Computed values

* barium hafnium zirconium oxide (Ba<sub>3</sub>Hf<sub>2</sub>ZrO<sub>9</sub>) (space group No. 164), substitutional N impurity at the O site (next to 1 Hf and 1 Zr), 1 in 18: DFT (r2SCAN) a-axis lattice constant 5.934 Å, lattice parameter c 7.266 Å, average bond length at the dopant site (2 nearest neighbors) 2.177 Å, per-atom volume change ΔV/V<sub>0</sub> 0.746 %
* yttrium gallium oxide (YGaO<sub>3</sub>) (space group No. 15): DFT (PBEsol) calculated largest energy gap near the Fermi level 3.312 eV, calculated ε(lowest unoccupied) − ε(highest occupied) 3.312 eV
* Ag<sub>2</sub>Ta<sub>2</sub>Se<sub>5</sub>S (space group No. 8): DFT (r2SCAN) ρ 7.946 g cm⁻³, mean nearest-neighbour distance 2.584 Å, a-axis lattice constant 14.72 Å, b lattice parameter 3.516 Å, lattice parameter c 8.110 Å, angle β between the conventional lattice vectors a and c 90.35 degrees
* cadmium bromide (CdBr<sub>2</sub>) (space group No. 186), ultrathin sheet, 1 layer: DFT (LDA) harmonic mean of the directional hole effective masses 0.760 m₀
* Zn<sub>6</sub>STe<sub>5</sub> (space group No. 6), neutral vacant Te site (site 2 of 5), 24-atom cell, from the pure elements: DFT (PBEsol) formation energy E<sub>f</sub> 3.1 eV
* calcium vanadium oxide (CaV<sub>2</sub>O<sub>5</sub>) (space group No. 59), substitutional Fe impurity at the vanadium site, 1 in 8: hybrid DFT (HSE06) (remark: not the ground state) calculated ε(lowest unoccupied) − ε(highest occupied) 1.742 eV, total spin magnetic moment of the cell 11 Bohr magnetons, largest local magnetic moment (spin contribution) 3.866 Bohr magnetons
* Ni<sub>3</sub>In intermetallic (space group No. 194), substitutional Pd impurity at the In site, 1 in 6: hybrid DFT (HSE06) (remark: doubtful: the cells may be in different spin or electronic states, so their differences needn't come from the stated change) D(E) averaged from about 0.4 eV below to about 0.4 eV above E<sub>F</sub> 0.273 states/eV per atom, spin polarisation in the vicinity of the Fermi level -17.90 %, total spin magnetic moment of the cell 14.98 Bohr magnetons, largest local magnetic moment (spin contribution) 0.925 Bohr magnetons
* TiGeN<sub>2</sub>O (space group No. 9), substitutional Al impurity at the Ge site, 1 in 6: DFT (r2SCAN) ΔE<sub>sub</sub> -1.0 eV
* vanadium tantalum oxide (VTaO<sub>4</sub>) (space group No. 14): MACE-MPA-0 (machine-learned potential) mean atomic volume 12 A^3/atom
* Y<sub>4</sub>AgIn intermetallic (space group No. 123), substitutional Pd impurity at the Ag site, 1 in 4: DFT (LDA) D(E) averaged from about 0.4 eV below to about 0.4 eV above E<sub>F</sub> 1.214 states/eV per atom
* CuAuSn intermetallic (space group No. 139), substitutional Pd impurity at the Cu site, 1 in 10: DFT (LDA) (remark: doubtful: it includes the strain energy of another functional's geometry) ΔE<sub>sub</sub> -0.6 eV
* SrAuAs (space group P-6m2), (11-20) surface, 4.4 Å film: N12-SX calculated E<sub>gap</sub> 1.0 eV
* NaBa2RuO6 (space group Fm-3m), (110) surface, 5.8 Å film: DFT (r2SCAN) largest local magnetic moment (spin contribution) 0.513 Bohr magnetons
* V4N2PAs (space group P-6m2), C substituting for N, 1 in 8: DFT (r2SCAN) ΔE<sub>sub</sub> 0.7 eV
* Ag<sub>8</sub>Ga intermetallic (space group No. 139), (100)-oriented surface, 8.5 Å film: SG4 work function 4.2 eV
* CoAuCu<sub>4</sub>Sn<sub>6</sub> intermetallic (space group No. 164), (10-10)-oriented surface, 3.5 Å film: DFT (r2SCAN) (remark: doubtful) surface formation energy 0.7 J/m^2
* UPdGa (space group P-62m), Zn substituting for Pd (next to 6 Ga and 3 U), 11.1% Zn: SOGGA D(E) averaged from about 0.4 eV below to about 0.4 eV above E<sub>F</sub> 1.857 states/eV per atom, spin polarisation in the vicinity of the Fermi level 68.14 %, total spin magnetic moment of the cell 19.85 Bohr magnetons, largest local magnetic moment (spin contribution) 2.124 Bohr magnetons
* InSbTe<sub>2</sub> (space group No. 166): DFT (LDA) arithmetic mean of the Voigt and Reuss shear moduli 24.59 GPa, E<sub>VRH</sub> 62.07 GPa, C<sub>11</sub> 76.99 GPa, C<sub>12</sub> 22.12 GPa, C<sub>13</sub> 34.65 GPa
* indium bismuth selenide (In<sub>2</sub>Bi<sub>2</sub>Se<sub>5</sub>) (space group No. 164), substitutional Ga impurity at the In site, 1 in 14: PET-MAD-S 1.6+D3(BJ) (machine-learned potential) ΔE<sub>sub</sub> 0.3 eV
* ZnAs<sub>2</sub>F<sub>12</sub> (space group No. 2), ultrathin sheet, 1 layer: rVV10 (remark: doubtful) harmonic mean of the directional hole effective masses 5.777 m₀
* MoCu intermetallic (space group No. 123), substitutional W impurity at the Mo site, 1 in 16: mBEEF D(E) averaged from about 0.4 eV below to about 0.4 eV above E<sub>F</sub> 0.671 states/eV per atom
* palladium silicide (Pd<sub>2</sub>Si) (space group No. 157), substitutional As impurity at the Si site (site 2 of 2), 1 in 9: hybrid DFT (HSE06) ΔE<sub>sub</sub> 0.6 eV
* Cd2Hg2STe3 (space group R3m), Cl substituting for S, 1 in 4: DFT (LDA) calculated ε(lowest unoccupied) − ε(highest occupied) 0.000 eV
* VMoRu intermetallic (space group No. 129), (100)-oriented surface, 6.0 Å film: DFT (PBEsol) D(E) averaged from about 0.2 eV below to about 0.2 eV above E<sub>F</sub> 0.943 states/eV per atom
* Pt<sub>3</sub>TeSe<sub>5</sub> (space group No. 8): r²SCAN+D3(BJ) mean atomic volume 22 A^3/atom
* iron germanide (Fe<sub>5</sub>Ge<sub>3</sub>) (space group No. 229): PBEsol+DMFT maximum dynamically screened moment of a d shell in the paramagnetic state 2.312 Bohr magnetons, largest instantaneous d-shell moment m<sub>inst</sub> 2.570 Bohr magnetons
* La<sub>2</sub>Cu<sub>2</sub>Ga intermetallic (space group No. 71), (100)-oriented surface, 8.6 Å film: EV93 work function 2.7 eV
* Ti<sub>13</sub>Mo<sub>13</sub>Si<sub>2</sub>C<sub>24</sub> (space group No. 1), far pair: DFT (LDA) (remark: doubtful: the cells may differ in a second way, such as a distortion that only some of them made, so their differences needn't come from the stated change) D(E) averaged from about 0.4 eV below to about 0.4 eV above E<sub>F</sub> 0.141 states/eV per atom
* PdCu<sub>2</sub> intermetallic (space group No. 139), (001)-oriented surface, 13.4 Å film: hybrid DFT (HSE06) (remark: doubtful: it includes the strain energy of another functional's geometry) surface formation energy 1.4 J/m^2
* Co<sub>3</sub>CuAl<sub>4</sub> intermetallic (space group No. 123): LAK D(E) averaged from about 0.4 eV below to about 0.4 eV above E<sub>F</sub> 0.357 states/eV per atom
* Ni<sub>7</sub>Cu<sub>5</sub> intermetallic (space group No. 25): DFT (PBEsol) D(E) averaged from about 0.4 eV below to about 0.4 eV above E<sub>F</sub> 1.216 states/eV per atom, spin polarisation in the vicinity of the Fermi level -37.69 %, largest local magnetic moment (spin contribution) 0.468 Bohr magnetons
* Ag<sub>2</sub>HgSiS<sub>3</sub>Te (010) surface (space group No. 8), 11.9 Å film: DFT (PBEsol) CBM depth below vacuum 4.6 eV